Calculated properties

| Formula | Symmetry | Case | Method | Remark | Result |
|---|---|---|---|---|---|
| layered hexagonal ZnO doped with 8.33 cat% Cd, held flat | - | wz (0001) in-plane lattice, ε∥ = -3%, 1 SQS, Zn₄₄Cd₄O₄₈ | r2SCAN+rVV10 | - | ECN(Zn) 3.4; average bond distance of Zn to its bonded neighbors 1.897 angstrom; ECN(Cd) 4.3; average bond distance of Cd to its bonded neighbors 2.186 angstrom; ECN(O) 3.2; average bond distance of O to its bonded neighbors 1.903 angstrom |
| TiN(111), with a full layer of NH in the places of the next N | - | reaction N-H* + SiH2Cl2 → N-SiH2Cl* + HCl (first ligand exchange), 0.93 nm² cell | transition-state theory on rev-vdW-DF2//r2SCAN+rVV10 | r2SCAN+rVV10 missed its lab check on barriers | log10(k/s⁻¹) from the adsorbed state at 300 °C 7.2; log10(k/s⁻¹) from the adsorbed state at 400 °C 7.8 |
| rearranged form of amorphous HfO2 with F, then modified (O replaced by 2 F: 2.5 per nm²) | - | recoil ejection of HfF4 from the surface, kick along the outward normal to the group HfF4 as a whole with ligands that it shared with its neighbours, which has 1 Hf-F, 1 Hf-O and 3 F-Hf bonds to the surface and whose Hf lies 1.86 Å below the highest atom, 1.19 nm² cell at 0 K | r2SCAN molecular dynamics | not checked against measurements; a learned potential made the glass | outward E_kin of HfF₄ after escape (estimate for 9.912 eV recoil) 1.14 eV; outward E_kin of HfF₄ after escape (estimate for 16.52 eV recoil) 7.18 eV |
| AlN (space group P63mc) doped with 1.3×10²¹ cm⁻³ Y (2.78% of the Al sublattice) | - | periodically repeated neutral dopants, lattice constants fixed at the undoped r2SCAN values, no SOC | TASK on r2SCAN geometries | not checked against measurements | mean energy of the Y d level in the conduction band relative to the VBM 6.72 eV; lower edge of the resonant Y d level in the CB with respect to the VBM 6.30 eV; upper edge of the Y d level in the conduction band relative to the VBM 7.37 eV; proportion of states occupied in the conduction-band Y d level 0.0 %; projection of the conduction-band Y d level onto the Y atom 49 % |
| amorphous 10:1:1 indium-gallium-zinc oxide | - | In atom (bonded to 5 O; 3.62 Å from the defect) at an O vacancy (charge 0; the missing O was bonded to 3 In and 1 Ga; nearest metals Ga at 1.5 Å, In at 2.2 Å, In at 2.2 Å, In at 2.8 Å and In at 3.6 Å) | HSE06 on r2SCAN geometries | such values missed their lab check, which had only other elements; a learned potential made the glass; the structure isn't a minimum in HSE06; includes a lasting rearrangement of the glass | ¹¹⁵In quadrupole coupling C_Q (eQV_zz/h) 169 MHz |
| SiHMe3 adsorbed on bare rutile SnO2(110) | - | coverage 0.78 per nm², reacted: split into SiC2H6 (on O) and CH4 (unbound), 1 Si-H and 1 Si-C bonds opened and 1 C-H bond formed | r2SCAN+rVV10 | not checked against measurements; electrons probably enter the slab's conduction band, so it's sensitive to the cell and method; depends on the slab's thickness; other products may be lower | adsorption energy with surface reaction, referenced to the gas-phase molecule (exothermic negative) -3.47 eV |
| OH⁻ cleavage TS of the Mo-O bond of the MoO₃ cluster model MoO₂(OH)-OMoO₂OH in aqueous solution | - | 2 further explicit waters, etchant at 1 mol/L, hydrolysis; at this point: Mo-O breaks | ωB97M-V/SMD//B3LYP-D4 | - | WBI(Mo–O_leaving) 0.06; charge of the central Mo in Knizia's intrinsic atomic orbital scheme 1.93 e; IAO charge on the leaving O -0.80 e |
| C-type Dy₂O₃ | - | gold replacing dysprosium, Wyckoff 24d, CN = 6 (O), d_avg = 2.28 Å | r2SCAN with HSE06 band edges | spin-orbit coupling matters here, and is left out; less sure for a partly filled d or f shell; an unsure finite-size correction; may be too deep; the host's gap may be too narrow | (-2/-4) transition level above the valence band 5.11 eV; (-2/-4) transition level below the conduction band 0.35 eV |
| monoclinic (P21/c) HfO2 with Ho on 12.5% of the cation sites and compensating vacancies on 3.12% of the O sites | - | stress-free, one quasi-random Hf28Ho4O62 cell | HSE06 | not checked against measurements; 4f levels left out | calculated energy gap (counting any defect levels) 5.31 eV |
| amorphous In-Zn oxide (In:Zn = 1:2) | - | Zn atom (bonded to 4 O; 3.76 Å from the defect) at an O vacancy (charge +2; the missing O was bonded to 1 In and 3 Zn; nearest metals Zn at 1.9 Å, Zn at 2.3 Å, In at 2.3 Å, Zn at 2.6 Å and Zn at 2.9 Å) | r2SCAN | not checked against measurements; a learned potential made the glass; without the cell's charged background, about 0.2 eV higher per unit of positive charge; with the core hole its sign may differ | initial-state Zn 1s core-level binding energy shift relative to the Zn average in the defect-free film -0.14 eV; change in the atom's initial-state Zn 1s binding energy on introducing the defect 0.09 eV |
| am-InGaZnO₄ | - | O atom (bonded to 2 In and 2 Ga; to 1 In and 2 Ga without the defect; 3.31 Å from the defect) at interstitial H (charge +1; as a hydroxyl; nearest metals Ga at 2.6 Å, In at 2.7 Å, In at 2.7 Å, Ga at 3.0 Å and Zn at 3.4 Å) | LAK on r2SCAN geometries | such values missed their lab check; a learned potential made the glass; includes a lasting rearrangement of the glass | ¹⁷O quadrupolar coupling constant C_Q -2.61 MHz |
| amorphous gallium zinc oxide with an atomic Ga:Zn ratio of 1:1 | - | Ga atom (neighbours O at 1.79, 1.83, 1.90 and 1.93 Å; nearest metal Ga at 2.91 Å), quenched sample no. 4, free of defects | HSE06 ΔSCF on r2SCAN geometries | not checked against measurements; a learned potential made the glass | ΔBE(Ga 2p) relative to the Ga mean in the defect-free film -0.02 eV |
| gas-phase dissociative ionization e⁻ + VCpF → VCp⁺ + F + 2 e⁻ | - | - | B2GP-PLYP-D3(BJ)//ωB97X-D3(BJ) | not checked against measurements | 0 K thermochemical limit for the reaction 12.25 eV |
| polar orthorhombic (Pca21) HfO₂ with Sr on 6.25% of the cation sites and compensating vacancies on 3.12% of the O sites | - | (001) thin film, in-plane biaxial strain 0%, one Hf₃₀Sr₂O₆₂ quasirandom supercell, homogeneous ferroelectric switching with the path passing through the tetragonal polymorph | r2SCAN+rVV10 | the tetragonal structure is distorted | mean distance moved by the anions relative to the cations 0.455 angstrom; effective charge of an anion over its travel -1.95 e |
| H transfer to the surface (SiH₄* → SiH₃* + H*) on the Si-terminated (112) slab of tetragonal WSi₂ with a preadsorbed F layer of 16.9 atoms nm⁻² | - | periodic surface cell of 1.24 square nanometres | harmonic transition-state theory on rev-vdW-DF2 | this method missed its lab check on clean surfaces' barriers; the surface itself rearranges; the layer rearranges into a lower form than its reference; the layer rearranges into a higher form than its reference, and a lower one may exist; the layer has a lower arrangement that the search missed; may include a further rebuilding of the surface | log10 of the backward rate constant in site⁻¹ s⁻¹ at 300 °C and unit coverages -0.2 |
| wurtzite GaN co-doped with Li (4.17% of cation sites) and Ti (8.33% of cation sites) | - | fully relaxed, one Ga₄₂Ti₄Li₂N₄₈ SQS, lowest unconstrained polarization switching pathway found for 48 f.u. | r2SCAN | not checked against measurements | energy barrier for polarization reversal 87.4 meV per formula unit |
| amorphous Si2N2O with 1.7 NH2, 3.4 OH and 3.4 NH per nm² | - | etch step (*N)(*O)2Si(NH2) + HF(g) + NH3(g) → (*O)2SiF(NH2) + *NH + NH3(g) (HF breaking the Si-N back bond, with NH3 as the proton's relay), at the Si that starts bonded to O at 1.63, O at 1.64, N at 1.71 and N at 1.72 Å, whose 1.72 Å bond breaks, 1.18 nm² cell | RPBE//r2SCAN+rVV10 | not checked against measurements; its edge-sharing tetrahedra may be unusually reactive; one patch of a glass that a learned potential made; one site of one small amorphous model; the surface is metastable, as it has a lower form | E(separated products) − E(separated reactants) -0.03 eV; energy change on forming the adsorbed products from the separated reactants -0.45 eV; desorption energy of the gas-phase product 0.41 eV |
| α-Al₂O₃ | - | fluorine replacing oxygen neighboring a vacancy on the oxygen sublattice, N↑ − N↓ equivalent to 1 μB at q = 0 and 0 μB at q = -1 | r2SCAN + one-dimensional multiphonon theory with HSE06 coupling | such values missed their lab check badly, and real capture can be far faster | σn (direct multiphonon, 300 K, q = 0) 3.4e-16 cm² |
| amorphous Ga-Zn oxide (Ga:Zn = 1:5) | - | Zn atom (bonded to 4 O; 3.82 Å from the defect) at interstitial H (charge -1; as a hydroxyl; nearest metals Zn at 2.3 Å, Zn at 2.5 Å, Zn at 2.8 Å, Zn at 3.0 Å and Zn at 3.4 Å) | LAK on r2SCAN geometries | such values missed their lab check; a learned potential made the glass; metals trap two of the electrons, and in HSE06 such forms are almost never as stable as charge +1; includes a lasting rearrangement of the glass | zinc-67 quadrupolar coupling C_Q -18.9 MHz |
| elementary step RhCl(PF₃)₂* → RhCl(PF₃)* + PF₃* on Rh(211) at an H precoverage of 11.2 nm⁻² | - | periodic surface cell of 1.78 square nanometres | optB88-vdW//rev-vdW-DF2 | the same calculation in rev-vdW-DF2 missed its lab check on clean surfaces' barriers; an earlier saddle may be higher; a reactant or product has no intact minimum | saddle-point energy with respect to the gaseous reactant -3.21 eV |
| CH₂CHC on the Al-terminated (110) surface of D0₂₃ ZrAl₃ | - | - | RPBE//rev-vdW-DF2 | the same calculation in rev-vdW-DF2 missed its lab check | ΔE_form (ref. CH₄(g) and H₂(g)) 4.16 eV |
| 2H-WSe2 (P63/mmc) with Cl on 2.08% of the Se sites (6.7×10²⁰ cm⁻³) | - | bulk layered crystal, periodic array of neutral dopants, at the undoped r2SCAN+rVV10 lattice, no spin-orbit coupling | r2SCAN on r2SCAN+rVV10 geometries | the same calculation in HSE06 missed its lab check | calculated host band gap change from the same number of free electrons alone (jellium countercharge, no dopant atoms) -0.003 eV |
| 2×1-reconstructed Si(001) with rebonded SB steps, otherwise H-terminated | - | reaction SiH2Br2(g) → SiH2Br* + Br* (dissociative adsorption) at two neighbouring rebonded atoms at a step's foot (bare Si and bare Si), 4.73 nm² simulation cell | transition-state theory on r2SCAN+rVV10 | this method missed its lab check on barriers; a lower path may exist | log10 r (r in s⁻¹ per free site), from the gas phase at 1 Torr and 400 °C 3.1; log10 r (r in s⁻¹ per free site), from the gas phase at 1 Torr and 600 °C 2.7; log10 r (r in s⁻¹ per free site), from the gas phase at 1 Torr and 800 °C 2.4; log10 r (r in s⁻¹ per free site), from the gas phase at 1 Torr and 1000 °C 2.3 |
| isolated Ta atom on suspended defect-free single-layer h-BN, strained 6% biaxially in tension | - | as adsorbed | r2SCAN+rVV10 | this method missed its lab check | distance of the atom from the monolayer mid-plane 1.82 angstrom |
| O₃ adsorbed on Ru(101̄5) precovered with 2,3-dimethylbutadiene at 1.2 molecules per nm² | - | 1.69 nm² cell, dmbd: 2,3-dimethylbutadiene | RPBE//rev-vdW-DF2 | the same calculation in rev-vdW-DF2 missed its lab check on clean surfaces; includes a transfer of charge that depends on the cell, and is probably overstated; an adsorbed state may be short-lived; only a state on top of the layer, and a chemisorbed one may have been missed; it may split as it lands | Ead (negative = bound) -0.43 eV |
| pristine Mo(110) after an uptake of 4.8 H atoms nm⁻² | - | recoil ejection of MoH from the surface, outward-normal kick to the whole MoH group incl. shared ligands, 10 Mo-Mo, 1 Mo-H and 2 H-Mo bonds to the surface, Mo 1.10 Å below the highest atom, 0.84 nm² cell, 0 K | r2SCAN | - | ⟨d(Mo-Mo)⟩ to the surface before the kick 2.88 angstrom; molybdenum–hydrogen bond length to the surface before the kick 2.02 angstrom; mean H–Mo anchoring bond length, pre-kick 1.99 angstrom; Mo–H distance inside the group before the recoil kick 2.01 angstrom; Σq_Bader of the group before the kick -0.24 e; net atomic charge from Bader analysis of the Mo atom about to be kicked 0.21 e |
| β-Si₃N₄(0001) terminated with 6.0 NH₂ and 6.0 NH groups per nm² | - | reaction N-H* + CoCp(CO)2 → N-Co(CO)2* + CpH (first ligand exchange), 1.50 nm² simulation cell | HSE06-D3(BJ)//r2SCAN+rVV10 | not checked against measurements | adsorption energy before reaction (negative if bound) -0.58 eV; energy of reaction between isolated reactants and isolated products 1.67 eV; reaction energy ΔE, separated reactants → separated products, at the most favorable site found 0.62 eV; pre-desorption reaction energy, from separated reactants to adsorbed products 1.42 eV; E_des of the gaseous product 0.25 eV |
| the aqueous cleavage of the Ge-Ge bond of GeH2-Ge on an edge of a ten-atom cage cut from germanium and capped with H, as on a (100) face (a cluster model of germanium) by water | - | 3 further explicit waters, in pure water, direct path with no adduct | PBE0-D3(BJ)/SMD//B3LYP-D4 | this method missed its lab check; the change with temperature is unreliable; rough, as its top isn't a saddle; ωB97M-V's barriers for Ge and SiGe are far above those from measured etch rates | log10 of the reaction rate per bond in 1/s from the Eyring equation for pure water at 80 °C -12.8; log10 of the reaction rate per bond in 1/s from the Eyring equation for pure water at 160 °C -9.5 |
| supported Nb_6 cluster on 1L HfS₂ (1T polytype) | - | not reacted with the substrate | PBEsol | the same calculation in r2SCAN+rVV10 missed its lab check; rests on an intact structure that is metastable against reacting with the surface | energy of the heaped or upright form relative to the flat-lying form -0.67 eV |
| Ni | Fm-3m | open step along [11-2] on the (111) surface, unreconstructed, one layer high, from the vicinal (354) surface with terraces 9.8 Å wide | r2SCAN+rVV10 on rescaled PBEsol geometries | such dipoles came out smaller than the few measured ones | step dipole moment per repeat unit (positive when it reduces the work function) 0.311 D |
| the gas-phase reaction CF2C(OH)CHC(CF3)OH → CF2CCHC(CF3)O + H2O | - | - | ωB97M(2)//PBE0-D3(BJ) | the same calculation in ωB97M-V missed its lab check on main-group barriers | activation enthalpy at 298 K (one step) 185.1 kJ mol⁻¹ |
| O vacancy near the SiO₂ interface on the polar faces of 4H-SiC (model 4) | - | 5.1 Å into the amorphous SiO2 from interface 1, the Si face, (0001), of 4H-SiC against SiO2, total charge 0, reaction: Si-Si + a free H atom → Si• + H-Si, or a bridge of H | r2SCAN | one path at one site in one model; may include a change elsewhere in the stack; the start is hardly a minimum; only H's modes are counted; not checked against measurements | ΔZPE of the forward barrier for H -0.007 eV; ΔE_ZPE‡ (forward, D) -0.005 eV; change in reverse barrier height due to zero-point energy, H case -0.207 eV; ZPVE correction to the reverse reaction barrier with D -0.147 eV; ZPE(final state) − ZPE(initial state), H isotope 0.200 eV; ΔE_ZPE (reaction, D) 0.142 eV |